First-principles data

We ran r2SCAN on the Σ49 (853)[-111] symmetric tilt grain boundary in fcc Ir and found that its shortest Ir-Ir distance is 2.51 Å.